DFT results

Compound	Symmetry	Case	Functional	Remark	Result
scandium trialuminide	Pm-3m	H trapped at a vacancy of Sc, H next to 4 Al and 1 Sc	r2SCAN+rVV10 on rescaled r2SCAN geometries	not checked against measurements	vacancy trapping energy of interstitial hydrogen neglecting zero-point energy (positive when trapping is favorable) 0.15 eV; zero-point-corrected vacancy binding energy E_bind of interstitial H (ZPE from r2SCAN, positive when binding is favorable) 0.20 eV
germanium	-	N_{Ge}, net spin 1 μB at charge 0 and 0 μB at charge -1, in a metastable form at charge 0	HSE06 hybrid DFT	such values missed their lab check	accepting-mode phonon energy ħΩ for charge state 0, along the 0/-1 configuration coordinate 16 meV; E_rel (q = -1, from the q = 0 geometry) 0.27 eV; Huang-Rhys parameter for charge state -1, from the relaxed geometry of charge state 0 17; accepting-mode phonon energy ħΩ for charge state -1, along the 0/-1 configuration coordinate 15 meV; emission FWHM at 0 K for electron capture in charge state 0 0.09 eV
freestanding MgO thin film with (110) surfaces and 10 cation layers derived from the Fm-3m rocksalt structure	-	2×2 cell, with 2 NH3 taken up on each face per 50 Å² cell	r2SCAN+rVV10	not checked against measurements	average bond length d_avg between surface NH2 and its 2 coordinating cations 2.09 Å; average Bader charge per surface NH2 group with 2 cation neighbors -0.81 e; mean cation–O bond length for 4-coordinate O at the surface 1.97 Å; mean Bader charge q_B of μ_4-O at the surface -1.63 e; average bond length d_avg between surface OH and its 4 coordinating cations 2.15 Å; average Bader charge per surface OH group with 4 cation neighbors -0.88 e
the gas-phase dissociative ionization e⁻ + AlF2(NH2) → AlF2⁺ + NH2 + 2 e⁻	-	-	PBE0-D3(BJ)//ωB97X-D3(BJ)	not checked against measurements	thermodynamic threshold energy at 0 K 13.20 eV